Relaxed structures from a DFT study of these cases:
- a Ge dangling bond (backed by two Si and one Ge) with N in place of the Ge near the interface of SiO2 on relaxed Si0.75Ge0.25(001)
- a Ge dangling bond (backed by two Si and one Ge) near the interface of SiO2 on relaxed Si0.75Ge0.25(001)

They can include metastable forms and reference structures, such as a clean host or a free molecule. Learned potentials proposed many of the starting structures, and made any amorphous part.

A periodic cell (Ge23H3NO72Si112, charge +1, net moment 1 μB), relaxed in r2SCAN:
211
Lattice="10.9898 0 0 0 10.9898 0 0.0872 0.6446 30.3031" pbc="T T T"
H 2.739 8.369 0.072
O 10.648 5.264 0.169
O 10.918 0.41 0.31
O 5.285 9.13 0.425
O 3.505 10.955 0.377
Ge 6.585 1.216 0.522
Ge 1.73 7.341 0.564
Si 4.68 4.724 0.686
Si 6.567 6.281 0.725
Si 0.964 1.578 0.812
Si 9.868 10.224 0.765
Si 9.501 4.38 0.895
Si 5.755 8.251 1.731
Si 2.735 0.416 1.788
Si 5.574 2.92 1.929
Si 2.866 5.711 1.9
Si 0.097 8.52 1.93
Si 8.187 0.228 2.038
Si 10.815 2.983 2.203
Si 8.196 5.677 2.272
Si 4.188 7.123 3.242
Si 1.515 9.856 3.236
Si 4.127 1.633 3.264
Si 1.423 4.358 3.278
Si 9.665 7.174 3.325
Si 6.924 9.694 3.273
Si 9.501 1.572 3.482
Si 6.9 4.178 3.466
Ge 5.477 0.137 4.619
Ge 0.04 0.159 4.684
Si 2.773 2.982 4.674
Ge 0.021 5.718 4.691
Ge 5.474 5.673 4.699
Si 2.83 8.479 4.656
Si 8.303 8.472 4.738
Si 8.243 2.93 4.899
Ge 6.835 1.514 6.147
Ge 1.404 1.604 6.087
Si 4.096 4.316 6.109
Si 9.64 4.345 6.148
Ge 1.424 7.121 6.077
Ge 6.909 7.069 6.096
Si 4.126 9.81 6.092
Si 9.645 9.808 6.125
Si 2.772 0.189 7.484
Si 8.272 0.168 7.508
Si 5.455 2.946 7.498
Si 11.004 2.962 7.499
Si 2.753 5.694 7.483
Si 8.257 5.697 7.523
Si 5.497 8.457 7.474
Si 10.998 8.451 7.503
Si 9.614 1.587 8.837
Si 1.395 4.313 8.841
Si 6.865 4.3 8.842
Si 4.104 7.089 8.817
Si 1.396 9.805 8.846
Si 6.881 9.805 8.836
Si 4.099 1.585 8.856
Si 9.599 7.101 8.862
Si 2.76 2.964 10.232
Si 8.258 2.952 10.21
Ge 5.436 5.676 10.223
Ge 10.955 5.657 10.216
Si 2.76 8.438 10.226
Si 8.229 8.482 10.234
Ge 5.497 11.187 10.236
Ge 10.983 11.176 10.242
Ge 1.4 1.604 11.648
Si 9.587 4.283 11.624
Ge 1.365 7.041 11.618
Ge 6.835 7.099 11.603
Si 4.112 9.798 11.603
Si 9.562 9.835 11.637
Ge 6.895 1.625 11.656
Si 4.066 4.309 11.662
Si 8.2 5.671 12.935
Si 10.907 8.404 12.94
Si 5.509 3.029 13.034
Si 10.963 2.954 13.036
Si 5.43 8.446 13.017
Si 2.804 11.178 12.989
Si 2.649 5.608 13.072
Si 8.276 11.249 13.074
Si 1.316 9.785 14.179
Si 4.188 1.605 14.337
Si 3.992 7.047 14.323
Si 9.546 6.981 14.301
Si 6.897 9.796 14.31
Si 6.871 4.435 14.418
Si 9.617 1.704 14.491
Si 1.279 4.22 14.537
Si 2.534 8.366 15.592
Si 8.251 8.41 15.64
Ge 11.013 11.133 15.691
Ge 5.655 11.238 15.716
Si 2.744 2.804 15.793
Ge 5.404 5.829 15.779
Si 8.402 3.32 15.875
Ge 10.701 5.558 15.939
Ge 3.694 10.104 16.739
Si 1.961 0.787 16.898
N 9.301 4.463 16.93
Si 10.043 9.31 16.869
Si 0.716 7.579 16.985
Si 7.213 1.681 17.082
Si 4.216 4.179 17.05
Si 6.799 7.3 17.122
O 8.473 1.003 17.911
O 7.436 6.139 18.04
O 3.397 5.059 18.204
O 6.298 8.448 18.191
H 3.874 9.658 18.18
Si 5.415 2.505 18.274
Si 8.657 5.165 18.425
O 9.682 9.717 18.429
O 4.354 1.273 18.538
O 1.803 0.658 18.561
O 1.006 7.434 18.607
O 9.749 6.133 19.135
Si 8.866 10.951 19.09
O 0.971 4.886 19.223
Si 2.988 1.381 19.414
O 2.515 2.894 19.419
Si 2.505 4.468 19.422
O 7.966 4.265 19.627
Si 0.303 6.314 19.553
Si 6.474 9.122 19.659
O 7.452 10.405 19.653
O 5.684 3.025 19.788
O 9.769 0.684 20.227
O 5.028 9.627 20.209
Si 6.617 4.093 20.547
O 5.681 5.409 20.755
O 3.916 7.372 20.836
O 7.072 8.07 20.752
O 3.27 0.923 20.918
O 3.058 4.94 20.85
O 0.572 6.666 21.091
Si 4.251 5.882 21.358
Si 4.254 8.842 21.405
Si 10.352 11.287 21.695
O 0.952 0.474 21.909
O 2.903 9.568 21.891
O 10.047 9.714 21.877
O 6.918 3.454 22.003
Si 2.516 11.133 22.111
Si 6.824 8.06 22.361
O 5.338 8.679 22.624
Si 0.399 6.503 22.682
O 9.589 1.159 22.822
O 6.975 6.55 22.89
O 4.175 5.86 22.973
O 10.136 7.423 23.084
O 7.913 8.944 23.149
O 10.88 5.039 23.152
Si 9.524 8.891 23.155
Si 6.408 3.08 23.501
O 1.78 6.86 23.459
O 3.057 0.563 23.57
O 5.046 2.219 23.608
O 7.528 2.141 24.148
Si 3.136 6.286 24.146
Si 9.085 1.801 24.214
O 6.222 4.46 24.334
Si 7.054 5.849 24.347
O 9.921 3.123 24.547
Si 10.03 4.718 24.496
O 10.04 9.474 24.538
Si 4.027 1.394 24.562
O 8.595 5.451 24.599
O 2.821 4.998 25.056
O 3.845 7.395 25.095
O 3.11 2.434 25.386
O 6.442 6.901 25.431
O 9.248 0.795 25.457
O 4.756 11.454 25.69
O 10.857 5.21 25.792
Si 10.071 10.454 25.782
O 0.645 10.78 26.016
Si 3.197 3.858 26.12
Si 5.094 7.514 26.13
O 5.216 9.056 26.617
O 4.634 4.079 26.83
Si 4.519 10.478 26.977
O 9.438 9.747 27.097
O 2.926 10.298 27.206
O 2.183 3.888 27.36
Si 10.599 5.149 27.374
Si 1.454 10.894 27.402
O 4.845 6.623 27.465
O 9.107 5.681 27.732
O 1.418 1.44 27.851
O 10.743 3.628 27.965
Si 5.141 5.109 27.963
O 6.712 4.757 28.113
O 0.695 6.154 28.06
Si 1.218 2.975 28.25
O 5.063 11.068 28.416
O 0.66 10.005 28.507
Si 10.091 9.524 28.551
Si 7.956 5.468 28.837
O 10.108 7.993 29.025
O 4.435 4.949 29.421
Si 0.33 6.977 29.407
O 7.385 6.846 29.525
H 7.395 2.423 29.612
O 9.27 10.357 29.669
O 1.572 3.081 29.826
O 8.558 4.51 30.023
Si 5.058 11.218 30.049

A periodic cell (Ge23H3NO72Si112, charge -1, net moment 1 μB), relaxed in r2SCAN:
211
Lattice="10.9898 0 0 0 10.9898 0 0.0872 0.6446 30.3031" pbc="T T T"
H 2.737 8.368 0.043
O 10.663 5.239 0.133
O 10.923 0.406 0.296
O 5.286 9.15 0.435
O 3.512 10.981 0.365
Ge 6.604 1.232 0.534
Ge 1.737 7.346 0.568
Si 4.695 4.737 0.701
Si 6.566 6.303 0.728
Si 0.966 1.572 0.817
Si 9.872 10.23 0.783
Si 9.501 4.39 0.889
Si 5.765 8.264 1.739
Si 2.744 0.433 1.788
Si 5.595 2.937 1.935
Si 2.883 5.724 1.903
Si 0.112 8.535 1.932
Si 8.205 0.238 2.05
Si 10.822 2.991 2.186
Si 8.211 5.699 2.256
Si 1.541 9.866 3.241
Si 4.147 1.641 3.265
Si 1.44 4.364 3.272
Si 4.21 7.134 3.251
Si 9.685 7.186 3.327
Si 6.939 9.702 3.281
Si 9.526 1.582 3.49
Si 6.93 4.193 3.469
Ge 5.501 0.152 4.614
Ge 0.065 0.173 4.681
Si 2.796 2.997 4.665
Ge 0.05 5.732 4.676
Ge 5.506 5.679 4.696
Si 2.855 8.493 4.654
Si 8.333 8.486 4.734
Si 8.275 2.946 4.894
Ge 6.866 1.527 6.146
Ge 1.435 1.617 6.086
Si 4.124 4.327 6.109
Si 9.679 4.362 6.141
Ge 1.452 7.131 6.078
Ge 6.942 7.081 6.095
Si 4.156 9.824 6.091
Si 9.675 9.822 6.129
Si 2.807 0.206 7.471
Si 8.306 0.187 7.498
Si 0.049 2.985 7.483
Si 5.493 2.959 7.486
Si 2.786 5.708 7.473
Si 8.305 5.711 7.506
Si 0.043 8.466 7.495
Si 5.533 8.475 7.458
Si 9.655 1.61 8.825
Si 1.432 4.328 8.838
Si 6.925 4.307 8.823
Si 4.151 7.102 8.807
Si 1.436 9.823 8.84
Si 6.92 9.815 8.831
Si 4.137 1.599 8.852
Si 9.64 7.114 8.861
Ge 0.039 0.218 10.215
Si 2.804 2.983 10.216
Si 8.306 2.967 10.2
Ge 5.509 5.692 10.181
Ge 10.994 5.67 10.209
Si 2.808 8.456 10.204
Si 8.274 8.5 10.221
Ge 5.54 11.201 10.223
Ge 1.44 1.63 11.645
Si 4.151 4.329 11.611
Si 9.631 4.295 11.629
Ge 1.417 7.062 11.6
Ge 6.898 7.098 11.599
Si 4.16 9.809 11.599
Si 9.611 9.871 11.608
Ge 6.947 1.63 11.651
Si 8.259 5.682 12.95
Si 10.946 8.44 12.893
Si 5.562 3.049 13.006
Si 11.016 2.984 13.042
Si 2.754 5.626 12.999
Si 5.491 8.451 12.998
Si 2.845 11.196 12.971
Si 8.335 11.265 13.07
Si 1.354 9.8 14.159
Si 4.244 1.619 14.313
Si 9.645 7.01 14.273
Si 4.051 7.06 14.308
Si 6.963 9.782 14.305
Si 6.922 4.424 14.422
Si 9.644 1.743 14.502
Si 1.403 4.29 14.453
Si 2.591 8.394 15.569
Si 8.316 8.385 15.647
Ge 0.05 11.149 15.663
Ge 5.676 11.208 15.682
Si 2.793 2.831 15.753
Ge 10.898 5.649 15.813
Ge 5.449 5.825 15.768
Si 8.363 3.269 15.941
Ge 3.726 10.127 16.696
Si 1.989 0.808 16.855
Si 0.798 7.614 16.929
Si 10.106 9.316 16.855
Si 7.172 1.603 17.041
Si 4.25 4.183 17.05
Si 6.843 7.274 17.134
N 9.082 4.224 17.15
O 8.421 0.921 17.897
O 7.395 6.152 18.143
H 3.897 9.688 18.142
O 3.417 5.041 18.221
O 6.304 8.46 18.164
Si 5.436 2.497 18.271
O 9.733 9.707 18.427
O 1.812 0.67 18.526
Si 8.59 5.105 18.492
O 4.362 1.277 18.552
O 1.008 7.403 18.57
O 9.722 6.108 19.129
Si 8.869 10.911 19.076
O 0.956 4.858 19.188
Si 2.986 1.377 19.397
Si 2.485 4.459 19.41
O 2.516 2.887 19.459
Si 0.275 6.287 19.494
Si 6.471 9.086 19.646
O 7.491 10.333 19.704
O 5.705 3.011 19.794
O 7.955 4.336 19.819
O 9.755 0.675 20.222
O 5.027 9.607 20.207
Si 6.574 4.09 20.608
O 7.02 8.005 20.743
O 5.608 5.384 20.802
O 3.867 7.368 20.847
O 3.249 0.901 20.908
O 2.984 4.948 20.861
O 0.553 6.633 21.053
Si 4.183 5.875 21.369
Si 4.234 8.836 21.397
Si 10.327 11.298 21.69
O 0.928 0.477 21.921
O 2.888 9.566 21.9
O 10.027 9.729 21.906
O 6.846 3.438 22.066
Si 2.494 11.13 22.104
Si 6.785 8.022 22.347
Si 0.364 6.48 22.634
O 5.309 8.659 22.625
O 9.564 1.181 22.816
O 6.928 6.522 22.908
O 4.126 5.852 22.988
O 10.107 7.41 23.042
O 10.835 5.027 23.14
O 7.877 8.914 23.124
Si 9.487 8.87 23.147
O 1.728 6.838 23.454
O 3.023 0.562 23.572
Si 6.373 3.067 23.56
O 5.009 2.216 23.66
Si 9.063 1.797 24.22
O 7.497 2.114 24.192
Si 3.085 6.28 24.151
O 6.203 4.445 24.403
Si 7.019 5.845 24.371
Si 9.998 4.728 24.494
Si 3.98 1.381 24.584
O 9.874 3.133 24.563
O 8.567 5.47 24.616
O 9.963 9.411 24.564
O 2.794 4.99 25.07
O 3.79 7.395 25.101
O 9.269 0.78 25.448
O 3.064 2.421 25.41
O 6.397 6.908 25.439
O 4.717 11.44 25.704
O 10.837 5.219 25.784
Si 10.049 10.415 25.785
O 0.635 10.697 26.003
Si 3.167 3.851 26.136
Si 5.041 7.508 26.136
O 5.164 9.046 26.634
O 4.605 4.059 26.85
Si 4.494 10.48 27.006
O 9.409 9.752 27.119
O 2.902 10.327 27.251
O 2.148 3.892 27.367
Si 10.579 5.181 27.369
Si 1.414 10.892 27.401
O 4.791 6.606 27.46
O 9.086 5.714 27.717
O 1.312 1.452 27.783
O 10.71 3.665 27.972
Si 5.122 5.101 27.972
O 0.68 6.194 28.031
O 6.702 4.779 28.091
Si 1.171 2.978 28.245
O 5.072 11.072 28.423
O 0.632 10.014 28.517
Si 10.064 9.529 28.576
Si 7.941 5.492 28.832
O 10.095 7.998 29.045
O 4.439 4.943 29.435
Si 0.334 6.988 29.408
O 7.366 6.868 29.509
H 7.409 2.419 29.611
O 9.249 10.364 29.69
O 1.567 3.051 29.805
O 8.547 4.533 30.009
Si 5.07 11.238 30.063

A periodic cell (Ge23H3NO72Si112), relaxed in HSE06:
211
Lattice="10.9898 0 0 0 10.9898 0 0.0872 0.6446 30.3031" pbc="T T T"
H 2.72 8.366 0.098
O 10.613 5.284 0.188
O 10.913 0.384 0.343
O 5.287 9.126 0.444
O 3.513 10.948 0.404
Ge 6.587 1.215 0.551
Ge 1.714 7.339 0.605
Si 4.678 4.737 0.726
Si 0.961 1.556 0.817
Si 6.558 6.285 0.77
Si 9.864 10.212 0.824
Si 9.484 4.387 0.93
Si 2.729 0.418 1.805
Si 5.749 8.252 1.757
Si 5.569 2.921 1.948
Si 2.862 5.714 1.932
Si 0.091 8.517 1.974
Si 8.184 0.227 2.071
Si 10.822 2.979 2.193
Si 8.187 5.676 2.304
Si 4.12 1.633 3.284
Si 1.418 4.352 3.298
Si 4.185 7.13 3.268
Si 6.917 9.692 3.3
Si 1.52 9.858 3.264
Si 9.657 7.172 3.362
Si 9.507 1.579 3.499
Si 6.894 4.171 3.493
Ge 5.471 0.137 4.629
Ge 0.035 0.162 4.693
Si 2.768 2.983 4.685
Ge 0.017 5.711 4.703
Ge 5.472 5.667 4.709
Si 2.829 8.483 4.673
Si 8.3 8.474 4.756
Si 8.248 2.93 4.909
Ge 1.402 1.603 6.103
Si 4.09 4.316 6.124
Ge 1.42 7.119 6.092
Ge 6.904 7.067 6.112
Si 4.124 9.811 6.112
Si 9.643 9.812 6.142
Ge 6.835 1.512 6.159
Si 9.638 4.343 6.169
Si 2.769 0.19 7.488
Si 8.272 0.17 7.511
Si 5.456 2.946 7.495
Si 11.001 2.963 7.504
Si 2.749 5.693 7.485
Si 8.257 5.696 7.527
Si 5.495 8.458 7.476
Si 10.994 8.452 7.505
Si 9.615 1.586 8.844
Si 1.396 4.311 8.847
Si 6.866 4.297 8.845
Si 4.104 7.088 8.82
Si 6.885 9.801 8.839
Si 4.1 1.588 8.858
Si 9.598 7.102 8.867
Si 1.396 9.803 8.85
Si 2.763 2.966 10.224
Si 8.26 2.953 10.201
Ge 5.435 5.675 10.213
Ge 10.954 5.656 10.208
Si 2.762 8.438 10.216
Si 8.231 8.483 10.228
Ge 5.499 11.187 10.224
Ge 10.984 11.173 10.235
Ge 1.406 1.602 11.644
Ge 6.899 1.623 11.648
Si 9.588 4.281 11.619
Ge 1.368 7.041 11.612
Ge 6.837 7.095 11.599
Si 4.114 9.797 11.596
Si 9.565 9.833 11.634
Si 4.067 4.309 11.657
Si 8.204 5.667 12.921
Si 10.909 8.403 12.927
Si 5.512 3.029 13.016
Si 10.967 2.955 13.019
Si 5.431 8.446 13
Si 2.81 11.175 12.977
Si 2.651 5.607 13.059
Si 8.282 11.25 13.058
Si 1.321 9.782 14.167
Si 4.195 1.607 14.319
Si 3.993 7.049 14.308
Si 9.552 6.977 14.287
Si 6.903 9.795 14.289
Si 6.878 4.426 14.402
Si 9.622 1.706 14.473
Si 1.28 4.222 14.522
Si 2.532 8.363 15.577
Si 8.259 8.411 15.615
Ge 5.411 5.826 15.749
Ge 11.022 11.138 15.668
Ge 5.666 11.241 15.691
Si 2.748 2.806 15.766
Si 8.412 3.313 15.855
Ge 10.697 5.551 15.919
Ge 3.702 10.108 16.707
Si 10.052 9.313 16.84
Si 1.975 0.792 16.868
N 9.309 4.457 16.912
Si 4.218 4.179 17.019
Si 0.711 7.571 16.966
Si 7.22 1.679 17.063
Si 6.811 7.291 17.086
O 8.454 1.004 17.933
O 7.458 6.145 18.013
Si 5.422 2.518 18.235
O 3.41 5.048 18.188
O 6.298 8.433 18.159
H 3.879 9.67 18.153
Si 8.662 5.157 18.4
O 9.692 9.724 18.401
O 1.822 0.668 18.535
O 4.364 1.285 18.497
O 0.993 7.425 18.593
O 9.757 6.103 19.131
Si 8.868 10.935 19.082
O 0.988 4.878 19.201
Si 3.008 1.383 19.382
O 2.527 2.892 19.419
Si 2.52 4.463 19.403
Si 0.308 6.296 19.535
O 7.958 4.27 19.606
Si 6.475 9.092 19.626
O 7.469 10.36 19.649
O 5.681 3.039 19.75
O 9.768 0.647 20.238
O 5.033 9.604 20.174
Si 6.614 4.087 20.526
O 7.049 8.028 20.718
O 3.063 4.941 20.832
O 5.68 5.396 20.775
O 3.916 7.367 20.845
O 3.318 0.92 20.881
O 0.572 6.628 21.081
Si 4.248 5.877 21.361
Si 4.263 8.844 21.385
Si 10.398 11.326 21.7
O 1 0.527 21.859
O 2.925 9.588 21.876
O 6.922 3.431 21.972
O 10.134 9.768 21.988
Si 2.555 11.158 22.082
Si 6.824 8.059 22.326
O 5.349 8.691 22.598
Si 0.394 6.498 22.671
O 9.671 1.25 22.805
O 6.974 6.568 22.896
O 4.154 5.852 22.973
O 10.137 7.431 23.046
O 7.919 8.967 23.063
O 10.87 5.05 23.177
Si 9.522 8.889 23.177
O 3.082 0.586 23.545
Si 6.439 3.069 23.479
O 1.77 6.858 23.454
O 5.094 2.191 23.611
O 7.574 2.147 24.119
Si 3.122 6.286 24.149
Si 9.133 1.828 24.209
O 6.244 4.452 24.303
Si 7.048 5.856 24.344
Si 10.026 4.75 24.527
Si 4.051 1.396 24.558
O 9.928 3.155 24.604
O 8.588 5.476 24.605
O 9.91 9.359 24.639
O 2.813 5.008 25.068
O 3.833 7.395 25.092
O 9.296 0.785 25.415
O 3.15 2.459 25.362
O 6.417 6.893 25.427
O 4.745 11.451 25.702
O 10.833 5.26 25.822
Si 10.04 10.418 25.808
O 0.633 10.666 25.996
Si 3.196 3.866 26.129
Si 5.077 7.516 26.133
O 5.195 9.059 26.612
O 4.616 4.105 26.86
Si 4.508 10.481 26.995
O 9.392 9.819 27.16
O 2.914 10.312 27.213
O 2.161 3.858 27.345
Si 10.58 5.166 27.405
Si 1.426 10.87 27.384
O 4.835 6.636 27.47
O 1.331 1.432 27.752
O 9.089 5.687 27.768
O 10.722 3.635 27.957
Si 5.13 5.131 27.995
O 6.699 4.775 28.138
O 0.686 6.149 28.096
Si 1.182 2.95 28.225
O 5.053 11.056 28.434
O 0.646 10.016 28.518
Si 10.077 9.544 28.591
Si 7.942 5.475 28.879
O 10.108 8.002 29.011
Si 0.316 6.986 29.435
O 4.43 4.987 29.45
H 7.396 2.414 29.635
O 7.371 6.847 29.564
O 9.264 10.341 29.73
O 1.557 3.009 29.791
O 8.542 4.513 30.054
Si 5.059 11.213 30.075

A periodic cell (Ge23H3NO72Si112, charge -1, net moment 1 μB), relaxed in HSE06:
211
Lattice="10.9898 0 0 0 10.9898 0 0.0872 0.6446 30.3031" pbc="T T T"
H 2.724 8.368 0.063
O 10.631 5.271 0.16
O 10.917 0.385 0.337
O 5.292 9.137 0.447
O 3.521 10.963 0.396
Ge 6.601 1.224 0.548
Ge 1.724 7.345 0.588
Si 4.691 4.743 0.727
Si 0.964 1.557 0.815
Si 6.565 6.297 0.763
Si 9.867 10.218 0.828
Si 9.492 4.395 0.912
Si 2.741 0.43 1.802
Si 5.762 8.261 1.758
Si 5.59 2.932 1.947
Si 2.877 5.727 1.923
Si 0.109 8.526 1.965
Si 8.198 0.239 2.075
Si 10.831 2.991 2.182
Si 8.207 5.691 2.287
Si 4.141 1.642 3.278
Si 1.439 4.36 3.284
Si 4.204 7.139 3.263
Si 6.937 9.699 3.298
Si 1.541 9.866 3.257
Si 9.68 7.182 3.351
Si 9.529 1.59 3.496
Si 6.922 4.184 3.484
Ge 5.497 0.151 4.622
Ge 0.063 0.175 4.687
Si 2.795 2.998 4.676
Ge 0.048 5.726 4.689
Ge 5.501 5.679 4.702
Si 2.855 8.496 4.667
Si 8.33 8.486 4.75
Si 8.277 2.946 4.904
Ge 1.435 1.616 6.094
Si 4.122 4.327 6.117
Ge 1.451 7.13 6.086
Ge 6.939 7.077 6.104
Si 4.156 9.824 6.103
Si 9.675 9.823 6.136
Ge 6.866 1.524 6.152
Si 9.678 4.36 6.152
Si 2.808 0.206 7.478
Si 8.308 0.186 7.504
Si 0.05 2.984 7.49
Si 5.494 2.96 7.488
Si 2.787 5.708 7.479
Si 8.306 5.711 7.513
Si 0.042 8.467 7.5
Si 5.532 8.475 7.465
Si 9.656 1.609 8.827
Si 1.434 4.327 8.841
Si 6.926 4.306 8.824
Si 4.15 7.103 8.809
Si 1.438 9.822 8.841
Si 6.923 9.813 8.833
Si 4.138 1.6 8.853
Si 9.64 7.116 8.863
Ge 0.043 0.218 10.215
Si 2.808 2.984 10.216
Si 8.309 2.967 10.198
Ge 5.511 5.693 10.179
Ge 10.996 5.671 10.207
Si 2.808 8.456 10.204
Si 8.276 8.501 10.223
Ge 5.542 11.201 10.22
Ge 1.444 1.629 11.645
Ge 6.951 1.629 11.646
Si 4.154 4.329 11.609
Si 9.633 4.295 11.624
Ge 1.42 7.062 11.6
Ge 6.899 7.098 11.599
Si 4.161 9.809 11.594
Si 9.614 9.871 11.607
Si 8.264 5.681 12.944
Si 10.947 8.439 12.889
Si 5.566 3.048 12.998
Si 11.02 2.988 13.034
Si 2.755 5.624 12.995
Si 5.489 8.453 12.992
Si 2.85 11.192 12.968
Si 8.342 11.267 13.062
Si 1.357 9.797 14.152
Si 4.249 1.619 14.302
Si 9.65 7.007 14.265
Si 4.049 7.064 14.3
Si 6.968 9.783 14.288
Si 1.402 4.293 14.445
Si 6.929 4.418 14.411
Si 9.648 1.748 14.49
Si 2.584 8.391 15.563
Si 8.32 8.387 15.624
Ge 0.056 11.154 15.647
Si 2.796 2.831 15.732
Ge 5.455 5.823 15.747
Ge 5.686 11.212 15.665
Ge 10.874 5.627 15.818
Si 8.375 3.266 15.928
Ge 3.732 10.131 16.672
Si 2 0.813 16.834
Si 10.108 9.319 16.832
Si 0.785 7.607 16.918
Si 7.181 1.607 17.033
Si 4.25 4.181 17.026
N 9.104 4.23 17.123
Si 6.852 7.269 17.107
O 8.409 0.927 17.914
O 7.419 6.151 18.106
O 6.305 8.444 18.14
H 3.907 9.698 18.12
Si 5.436 2.507 18.242
O 3.424 5.035 18.199
O 9.734 9.714 18.4
O 1.827 0.676 18.503
O 4.365 1.285 18.512
Si 8.598 5.096 18.471
O 0.99 7.4 18.56
O 9.728 6.081 19.13
Si 8.869 10.899 19.071
O 0.972 4.859 19.169
Si 2.999 1.382 19.371
O 2.522 2.888 19.439
Si 2.499 4.458 19.391
Si 0.279 6.275 19.487
Si 6.47 9.063 19.622
O 7.5 10.299 19.689
O 5.694 3.025 19.762
O 7.943 4.331 19.788
O 9.756 0.64 20.228
O 5.027 9.586 20.173
Si 6.57 4.085 20.588
O 7.005 7.98 20.72
O 2.999 4.944 20.84
O 5.612 5.378 20.816
O 3.287 0.908 20.877
O 3.868 7.365 20.857
O 0.556 6.608 21.048
Si 4.184 5.871 21.371
Si 4.24 8.839 21.379
Si 10.364 11.336 21.696
O 0.968 0.527 21.875
O 2.905 9.587 21.88
O 6.847 3.419 22.037
O 10.097 9.786 22.016
Si 2.524 11.155 22.077
Si 6.785 8.029 22.323
Si 0.36 6.481 22.63
O 5.318 8.677 22.601
O 9.629 1.275 22.79
O 6.926 6.544 22.915
O 4.106 5.844 22.987
O 10.109 7.421 23.012
O 7.884 8.937 23.06
O 10.825 5.04 23.159
Si 9.486 8.872 23.174
O 3.044 0.582 23.549
Si 6.397 3.06 23.538
O 1.72 6.838 23.454
O 5.047 2.196 23.662
Si 9.1 1.824 24.207
O 7.532 2.123 24.165
Si 3.073 6.279 24.153
O 6.221 4.441 24.373
Si 7.014 5.852 24.367
Si 9.992 4.754 24.517
Si 3.999 1.383 24.577
O 9.878 3.161 24.611
O 8.562 5.493 24.621
O 9.861 9.311 24.655
O 2.785 4.997 25.079
O 3.782 7.39 25.101
O 9.304 0.767 25.397
O 3.096 2.438 25.392
O 6.379 6.899 25.441
O 4.704 11.436 25.712
O 10.817 5.257 25.806
Si 10.02 10.389 25.801
O 0.617 10.616 25.995
Si 3.167 3.856 26.138
Si 5.03 7.508 26.138
O 5.147 9.046 26.631
O 4.59 4.082 26.872
Si 4.48 10.477 27.012
O 9.368 9.822 27.169
O 2.888 10.332 27.253
O 2.133 3.866 27.354
Si 10.565 5.185 27.389
Si 1.391 10.873 27.385
O 4.789 6.619 27.47
O 1.256 1.441 27.719
O 9.074 5.71 27.75
O 10.697 3.662 27.966
Si 5.111 5.119 27.994
O 6.687 4.787 28.123
O 0.671 6.18 28.064
Si 1.147 2.955 28.221
O 5.055 11.057 28.435
O 0.619 10.026 28.529
Si 10.052 9.549 28.601
Si 7.931 5.49 28.863
O 10.093 8.008 29.026
Si 0.316 6.996 29.421
O 4.432 4.974 29.457
O 7.362 6.862 29.548
H 7.407 2.417 29.627
O 9.245 10.349 29.74
O 1.551 2.996 29.777
O 8.539 4.53 30.037
Si 5.068 11.222 30.076
